First-principles data

## Ni4La3P4O2 (I4/mmm, no. 139), temperature: 1200
PET-MAD corrected by r2SCAN results
maximum minus minimum axial CTE (300–1200 K, MD with a DFT-corrected MLIP): 16.7 ×10⁻⁶ K⁻¹